Calculations on a sheet of W2TeSe3 with DFT (PBE) yield a softest optical mode frequency at q = 0 (negative if unstable) of 86.77 1/cm. Calculations on CuSbOS in R3m (at 2 GPa) with DFT (PBE) yield a softest optical mode frequency at q = 0 (negative if unstable) of 64.69 1/cm, a relative permittivity ε<sub>r</sub> (electronic contribution, averaged over directions) of 10.68 and a n<sub>avg</sub> (long-wavelength limit, mean over directions) of 3.268. Calculations on Li<sub>3</sub>Co<sub>2</sub>VO<sub>6</sub> in C2/m, no. 12 with SevenNet-l3i5 (machine-learned potential) yield a softest optical mode frequency at q = 0 (negative if unstable) of 129.6 1/cm. Calculations on alpha-PbO2 in Pbcn (+2% biaxial strain in the (100) plane) with PET-OMAD-S+D3(BJ) (machine-learned potential) yield a softest optical mode frequency at q = 0 (negative if unstable) of 72.30 1/cm. With SevenNet-l3i5+D3(BJ) (machine-learned potential), we obtain for ordered Ta<sub>0.5</sub>Nb<sub>0.5</sub>VO<sub>5</sub> in Amm2, no. 38 a softest optical mode frequency at q = 0 (negative if unstable) of -38.18 1/cm. With PET-OMat-S (machine-learned potential), we obtain for Ga<sub>3</sub>Al<sub>3</sub>Sb<sub>4</sub>As<sub>2</sub> in Pmm2, no. 25 a softest optical mode frequency at q = 0 (negative if unstable) of 43.56 1/cm. Calculations on wurtzite InN in P63mc with GFN1-xTB (tight binding) yield a softest optical mode frequency at q = 0 (negative if unstable) of 67.91 1/cm. Calculations on ilmenite LiNbO<sub>3</sub> with r2SCAN meta-GGA yield a softest optical mode frequency at q = 0 (negative if unstable) of 173.7 1/cm. With optB88-vdW, we obtain for CsCl-type RuSi (ε<sub>biax</sub> = +2% in the (001) plane, all other strains zero) a softest optical mode frequency at q = 0 (negative if unstable) of 156.7 1/cm. With MACE-MPA-0 (machine-learned potential), we obtain for ZrNbO4 in R-3m a softest optical mode frequency at q = 0 (negative if unstable) of 98.13 1/cm. Calculations on a 2D sheet of CuAlI<sub>4</sub> (in-plane ε<sub>xx</sub> = ε<sub>yy</sub> = -0.5%) with PBE+D3(BJ) yield a softest optical mode frequency at q = 0 (negative if unstable) of -121.3 1/cm. Calculations on Ca<sub>3</sub>PSb in Pmm2, no. 25 (ε<sub>biax</sub> = -2.25% in the (010) plane, all other strains zero) with PET-MAD-S 1.6 (machine-learned potential) yield a softest optical mode frequency at q = 0 (negative if unstable) of 77.33 1/cm. With PET-OMat-S (machine-learned potential), we obtain for CSi<sub>4</sub> in R3m, no. 160 a softest optical mode frequency at q = 0 (negative if unstable) of 84.86 1/cm. With PET-MAD-S 1.6 (machine-learned potential), we obtain for ordered Ge<sub>0.2</sub>Si<sub>0.8</sub>C in Imm2, no. 44 a softest optical mode frequency at q = 0 (negative if unstable) of 189.6 1/cm. With PET-OMat-S (machine-learned potential), we obtain for ordered In<sub>0.25</sub>Ga<sub>0.75</sub>As<sub>0.75</sub>Sb<sub>0.25</sub> in Pmm2, no. 25 a softest optical mode frequency at q = 0 (negative if unstable) of 44.74 1/cm. With DFT (PBEsol), we obtain for Li<sub>3</sub>CaGaTe<sub>4</sub> in P-43m, no. 215 a softest optical mode frequency at q = 0 (negative if unstable) of 39.64 1/cm. Calculations on InAl2N3 in Immm with DFT (PBEsol) (remark: doubtful) yield a softest optical mode frequency at q = 0 (negative if unstable) of 92.48 1/cm. With DFT-LDA, we obtain for MoSeTe in P-6m2 a softest optical mode frequency at q = 0 (negative if unstable) of 29.57 1/cm. Calculations on akimotoite (MgSiO<sub>3</sub>) in R-3, no. 148 ([0001] axis strained uniaxially by +2%) with r2SCAN+rVV10 yield a softest optical mode frequency at q = 0 (negative if unstable) of 278.7 1/cm. Calculations on Sc<sub>3</sub>CdC in Pm-3m, no. 221 with DFT (PBE) yield a softest optical mode frequency at q = 0 (negative if unstable) of 119.6 1/cm. With DFT-LDA, we obtain for stishovite (SiO2) in P42/mnm a softest optical mode frequency at q = 0 (negative if unstable) of 216.4 1/cm, a relative permittivity ε<sub>r</sub> (electronic contribution, averaged over directions) of 3.421, a n<sub>avg</sub> (long-wavelength limit, mean over directions) of 1.850 and a linear birefringence (e-ray index minus o-ray index) of 0.049. Experimentally, it has a refractive index of 1.799 (stishovite, at 589 nm, single value) and a size of the birefringence of 0.027 (stishovite, at 589 nm). Experimentally, SiO2 (amorphous) has an electronic permittivity of 2.1. Calculations on 4H-SiC ([11-20] axis strained uniaxially by -2%) with MACE-MPA-0 (machine-learned potential) yield a softest optical mode frequency at q = 0 (negative if unstable) of 183.3 1/cm. Calculations on InGaSeTe in R3m with SevenNet-0+D3(BJ) (machine-learned potential) yield a softest optical mode frequency at q = 0 (negative if unstable) of 25.25 1/cm. Calculations on C11b Hf<sub>2</sub>Cu (+1.6% isotropic strain within the (001) plane) with DFT (PBEsol) yield a softest optical mode frequency at q = 0 (negative if unstable) of 125.2 1/cm. Calculations on NaBiZr<sub>2</sub>O<sub>6</sub> in R3, no. 146 (+1% isotropic strain within the (10-10) plane) with DFT (PBEsol) yield a softest optical mode frequency at q = 0 (negative if unstable) of 108.5 1/cm, a relative permittivity ε<sub>r</sub> (electronic contribution, averaged over directions) of 5.229 and a n<sub>avg</sub> (long-wavelength limit, mean over directions) of 2.287. With PET-OMAD-S (machine-learned potential), we obtain for NbPt<sub>2</sub>Si<sub>3</sub> in Pmc2<sub>1</sub>, no. 26 a softest optical mode frequency at q = 0 (negative if unstable) of 44.74 1/cm. Calculations on GaSb (+1.5% isotropic strain within the (110) plane) with r2SCAN+SOC yield a softest optical mode frequency at q = 0 (negative if unstable) of 212.8 1/cm. With DFT (PBEsol), we obtain for zinc-blende ZnS in F-43m (+1% biaxial strain in the (001) plane, other dimensions held) a softest optical mode frequency at q = 0 (negative if unstable) of 271.4 1/cm. With PET-MAD-S 1.6+D3(BJ) (machine-learned potential), we obtain for In2GaP2Sb in P3m1 a softest optical mode frequency at q = 0 (negative if unstable) of 27.75 1/cm. With DFT (PBE), we obtain for Ru2TiAl3 in Pmmm a softest optical mode frequency at q = 0 (negative if unstable) of -125.7 1/cm. Calculations on a 2D sheet of ordered CdS<sub>0.5</sub>Se<sub>0.5</sub> with r2SCAN meta-GGA yield a softest optical mode frequency at q = 0 (negative if unstable) of 54.95 1/cm. Calculations on ordered Cd<sub>0.25</sub>Zn<sub>0.75</sub>Se<sub>0.25</sub>Te<sub>0.75</sub> in P3m1, no. 156 with Stillinger-Weber (force field) yield a softest optical mode frequency at q = 0 (negative if unstable) of 40.76 1/cm.